Computed values

Crystal  Theory  Remark  Binding energy of the free neutral atom to the sheet (positive if bound) [eV]
an adatom of C on free-standing monolayer InSe  HSE06  the same atoms are lower as another defect; not checked against measurements  1.91
an adatom of Sb on free-standing monolayer phosphorene  r2SCAN+rVV10  not checked against measurements  0.93
an adatom of O on free-standing monolayer MoS2 (2H) under 4% biaxial tension  r2SCAN+rVV10  not checked against measurements  3.49
N adatom on freestanding monolayer 1T-HfS2  r2SCAN+rVV10  the same atoms are lower as another defect; not checked against measurements  1.67
Cs adsorbed on free-standing single-layer 2H-WS2  rev-vdW-DF2  depends on the cell's size; not checked against measurements  1.59
Ge adsorbed on free-standing single-layer 2H-WSe2  rev-vdW-DF2  not checked against measurements  1.09
Cl adatom on freestanding monolayer 1T-ZrSe2  rev-vdW-DF2  depends on the cell's size; not checked against measurements  1.79
an adatom of Cr on free-standing monolayer 2H-MoTe2  rev-vdW-DF2  the same atoms are lower as another defect; not checked against measurements  1.11